compound	symmetry	case	method	remark	result	observed
CdMgSTe	I-4m2	-	r2SCAN meta-GGA	-	DOS within ~0.2 eV of E$_{F}$ 0.056 states/eV per atom	-
Al$_{2}$FeTa$_{6}$	P$\bar{6}$2m, No. 189	-	DFT (PBEsol)	-	DOS within ~0.2 eV of E$_{F}$ 0.648 states/eV per atom	-
AlAu$_{5}$	P4/mmm, No. 123	-	MS0	-	DOS within ~0.2 eV of E$_{F}$ 0.275 states/eV per atom	-
Sn$_{2}$TiSc$_{3}$N$_{2}$	P3m1, No. 156	-	DFT-LDA	-	DOS within ~0.2 eV of E$_{F}$ 0.402 states/eV per atom	-
RhLiZnGa	Pm	+2.25% uniaxial strain along [001]	r2SCAN meta-GGA	-	DOS within ~0.2 eV of E$_{F}$ 0.264 states/eV per atom; ΔE vs. the undeformed cell 2.801 meV atom⁻¹; uniaxial stress (tension positive) 2.949 GPa	-
BiIn	Fm$\bar{3}$m, No. 225	-	LDA (VWN)	-	DOS within ~0.2 eV of E$_{F}$ 0.664 states/eV per atom; average band velocity magnitude at E$_{F}$ 10.76 10⁵ m/s	-
Dy$_{2}$O$_{2}$Se	P$\bar{3}$m1, No. 164	-	r2SCAN meta-GGA	-	DOS within ~0.2 eV of E$_{F}$ 1.851 states/eV per atom; spin polarization near E$_{F}$ -100 %; max. atomic spin moment m$_{s}$ 4.797 μ_B	ordered moment 9 μB (for Dy, 1.5 K)
TiCuIn$_{2}$S$_{4}$	Amm2, No. 38	at the lattice parameters of In$_{2}$CuMnS$_{4}$	TASK	-	DOS within ~0.2 eV of E$_{F}$ 0.328 states/eV per atom; spin polarization near E$_{F}$ 83.96 %; max. atomic spin moment m$_{s}$ 0.898 μ_B	-
Ca6AlFeO2	Fm-3m	-	DFT (PBEsol)	-	DOS within ~0.2 eV of E$_{F}$ 1.079 states/eV per atom; spin polarization near E$_{F}$ -71.32 %; max. atomic spin moment m$_{s}$ 2.695 μ_B	-
Zn$_{4}$Ag$_{4}$Pd	I4/mmm, No. 139	-	r²SCAN+D3(BJ)-ATM+SOC	-	DOS within ~0.2 eV of E$_{F}$ 0.298 states/eV per atom	-
Pd$_{2}$PtCo	I$\bar{4}$m2, No. 119	-	WC	-	DOS within ~0.2 eV of E$_{F}$ 1.155 states/eV per atom; average band velocity magnitude at E$_{F}$ 3.068 10⁵ m/s; spin polarization near E$_{F}$ -45.18 %; max. atomic spin moment m$_{s}$ 2.028 μ_B	-
Ni$_{4}$Pt	I4/m, No. 87	+1.6% isotropic strain within the (001) plane	v2-sregTM	-	DOS within ~0.2 eV of E$_{F}$ 1.302 states/eV per atom; spin polarization near E$_{F}$ -72.99 %; max. atomic spin moment m$_{s}$ 0.711 μ_B	-
Ga$_{5}$IrU	P4/mmm, No. 123	uniaxial ε_[100] = +1.5%, ε$_{⊥}$ = 0	DFT-LDA	-	DOS within ~0.2 eV of E$_{F}$ 0.641 states/eV per atom	-
Pd$_{2}$Y	Fd$\bar{3}$m, No. 227	-	TPSS	-	DOS within ~0.2 eV of E$_{F}$ 0.498 states/eV per atom	-
MoHfN$_{2}$	P$\bar{6}$m2, No. 187	at 8 GPa	r2SCAN meta-GGA	-	DOS within ~0.2 eV of E$_{F}$ 0.342 states/eV per atom	-
InCuCo	I4mm, No. 107	at 12 GPa	HISS	-	DOS within ~0.2 eV of E$_{F}$ 0.219 states/eV per atom; average band velocity magnitude at E$_{F}$ 9.828 10⁵ m/s	-
Ti$_{3}$Se	Cmcm, No. 63	-	vdW-DF-cx	-	DOS within ~0.2 eV of E$_{F}$ 0.810 states/eV per atom	-
Li2CaZrAs4	P4mm	+1.5% biaxial strain in the (110) plane	r2SCAN meta-GGA	-	DOS within ~0.2 eV of E$_{F}$ 0.311 states/eV per atom; ΔE vs. the undeformed cell 2.862 meV atom⁻¹; average in-plane normal stress (+ tensile, − compressive) 1.778 GPa	-
Fe7Ge	I4/mmm	-	SCAN	-	DOS within ~0.2 eV of E$_{F}$ 0.558 states/eV per atom; spin polarization near E$_{F}$ -37.52 %; max. atomic spin moment m$_{s}$ 2.810 μ_B	-
In4GeS3	I4/mmm	at 0.5 GPa	r2SCAN meta-GGA	-	DOS within ~0.2 eV of E$_{F}$ 0.253 states/eV per atom	-
Pt$_{2}$RhRu$_{3}$	P3m1, No. 156	-	HISS	-	DOS within ~0.2 eV of E$_{F}$ 0.704 states/eV per atom	-
GaCuMg$_{4}$	I422, No. 97	ε$_{biax}$ = +2.4% in the (110) plane, all other strains zero	HSE06 hybrid DFT	-	DOS within ~0.2 eV of E$_{F}$ 0.300 states/eV per atom	-
AuAg2Te2	C2/m	(010) biaxial strain, ε = +2.4%	mBEEF	-	DOS within ~0.2 eV of E$_{F}$ 0.254 states/eV per atom	-
Cd3N2	R-3c	-	LAK	-	DOS within ~0.2 eV of E$_{F}$ 0.109 states/eV per atom	-
ordered MnSn$_{0.5}$Ge$_{0.5}$	I4mm, No. 107	-	HISS	doubtful: the run may have ended in a false, metastable or unconverged electronic or spin state	DOS within ~0.2 eV of E$_{F}$ 0.252 states/eV per atom; average band velocity magnitude at E$_{F}$ 3.218 10⁵ m/s	-
Ga$_{3}$AgZr$_{2}$	R$\bar{3}$m, No. 166	-	mBEEF	-	DOS within ~0.2 eV of E$_{F}$ 0.540 states/eV per atom	-
SnGeSi4C4	Cm	-	OFR2	-	DOS within ~0.2 eV of E$_{F}$ 0.084 states/eV per atom	-
Zn$_{4}$La$_{3}$Si$_{2}$	P$\bar{6}$2m, No. 189	-	OFR2	-	DOS within ~0.2 eV of E$_{F}$ 0.542 states/eV per atom	-
CrMn2Ni	Fm-3m	-	DFT-LDA	doubtful	DOS within ~0.2 eV of E$_{F}$ 1.198 states/eV per atom; average band velocity magnitude at E$_{F}$ 1.831 10⁵ m/s; spin polarization near E$_{F}$ -57.10 %; max. atomic spin moment m$_{s}$ 1.944 μ_B	-
W$_{2}$NbS$_{3}$Te$_{3}$	Cm, No. 8	+2.4% isotropic strain within the (100) plane	optB88-vdW	-	DOS within ~0.2 eV of E$_{F}$ 0.369 states/eV per atom	-
AgAuSn8	C222	-	DFT (PBEsol)	-	DOS within ~0.2 eV of E$_{F}$ 0.429 states/eV per atom	-
SO$_{2}$	P4$_{2}$/mnm, No. 136	-	rev-vdW-DF2	-	DOS within ~0.2 eV of E$_{F}$ 0.102 states/eV per atom; VRH shear modulus G 45.33 GPa; Hill Young's modulus E$_{H}$ 122.7 GPa; energy relative to the Aea2 phase 1009 meV atom⁻¹; VRH Poisson's ratio 0.353; isotropic aggregate V$_{P}$ 7.662 km/s	-